compound  symmetry  case  theory  calculated E_gap [eV]  experiment
hexagonal ordered In0.25Al0.75Se  P63mc  on the lattice of InAl3Te4  B1WC  1.3  -
tetragonal Si2Ta2Zr  P4/mbm  -  r2SCAN  0.0  -
triclinic Br2I2SeW  P1  -  HSE06  1.3  -
monoclinic Ge2Te4Ti  C2/m  -  GAM  0.0  -
NaHg2AlS4  I-42m  -  mTASK  2.2  -
Nb7Co  Im-3m  -  HSE06  0.0  -
HfMoWN3  Imm2  at 5 GPa  PBEsol+DMFT  0.0  -
B2 AlPd  Pm-3m  +1.6% biaxial strain in the (001) plane  GW (G₀W₀@PBEsol)  0.0  -
orthorhombic Ba3O9Ti2Zr  Amm2  -1% biaxial strain in the (001) plane  AK13  2.6  -
D019 Ti3In  P63/mmc  -1% biaxial strain in the (0001) plane  LDA  0.0  -
Ta5VCo10  Immm  +1.5% biaxial strain in the (001) plane  HSE06  0.0  -
tetragonal AlAuZr2  I4/mmm  -  r2SCAN  0.0  -
orthorhombic O7TaY3  Cmcm  -3% biaxial strain in the (010) plane  HSEsol  4.8  -
triclinic C2H18HgN2O12S2  P-1  at 1 GPa  HSE06+D3(BJ)  5.3  -
A15 Nb3Sn  Pm-3n  -1% biaxial strain in the (110) plane  HSE12s  0.0  unstrained Nb3Sn (A15, Pm-3n): band gap = 0 eV (a metal, no gap)
rhombohedral Ca2I6Mn  R-3  -  LDA  1.4  -